Calculated properties

* Sr2ScNbO6 [P4/mmm, no. 123]: PBEsol (remark: doubtful) electron effective mass 0.42 m_0
* Ga3PAs2 [Cm], -2.4% uniaxial strain along [001]: PBE electron effective mass 0.05 m_0
* Re2WTiTe8 [Pm, no. 6]: PBE+D3(BJ) density of states within about 0.4 eV of the Fermi energy 0.447 states/eV per atom
* TiNbAlC [P-6m2, no. 187], +0.8% biaxial strain in the (0001) plane: r2SCAN density of states within about 0.2 eV of the Fermi energy 0.337 states/eV per atom, strain energy 1.945 meV atom⁻¹, mean in-plane stress (negative in compression) 2.789 GPa
* Co2NiSn6 [P-3m1, no. 164]: SevenNet-0 (machine-learned potential) average volume per atom 20.4 Å³/atom
* TaW3 [Ama2]: r²SCAN+SOC density of states within about 0.2 eV of the Fermi energy 0.615 states/eV per atom
* Al2S3 [R3, no. 146]: GW (G0W0 from PBE) calculated minimum direct energy gap 3.543 eV; vs measured: Al2S3 (P61): band gap = 4.1 eV
* alpha-B: HSE06@PBE calculated band gap 2.07 eV; vs measured: B (β (rhombohedral), R-3m): band gap = 1.6 eV
* ZnGeCS [Pmm2, no. 25]: r2SCAN average volume per atom 15.6 Å³/atom
* Cs2TeI6 [Fm-3m]: HSE06@PBE calculated minimum direct energy gap 2.151 eV
* AgBiSe2 [P3m1, no. 156]: PET-OMat-S (machine-learned potential) (remark: doubtful: it includes the strain energy of another functional's geometry) heat of formation -0.13 eV/atom; vs measured: AgBiSe2 (P-3m1): formation enthalpy = -94.1 kJ/mol (298 K, EMF)
* SrAl2ZrO6 [P4/mmm]: GW (G0W0 from PBE) calculated band gap 3.13 eV